{"formula": "Al1 N1", "sg": "No. 186", "case": "Te substituting for N at a prismatic stacking fault (PSF) on (11-20), 1/2[1-101] shift, net charge +1 in units of the elementary charge", "xc": "DFT-r2SCAN", "Bader charge on Te at the site closest to the fault plane [e]": -1.59, "shortest interatomic distance from Te at the site adjacent to the fault plane (closest site) [Å]": 2.407, "net atomic charge of Te from Bader analysis, far from the fault [e]": -1.61, "distance between Te and its closest neighboring atom, far from the fault [Å]": 2.403}
{"formula": "Al1 P1", "sg": "No. 216", "case": "P-site Te at the (111) ISF, q = +1", "xc": "r2SCAN (VASP)", "Bader charge on Te at the site closest to the fault plane [e]": -1.4, "closest tellurium–aluminum contact at the position nearest the plane of the fault [Å]": 2.654, "off-center displacement of Te at the site closest to the fault plane [Å]": 0.01, "net atomic charge of Te from Bader analysis, far from the fault [e]": -1.4, "shortest Te–Al bond length far from the fault [Å]": 2.649, "Te off-site displacement (far from the fault plane) [Å]": 0.00}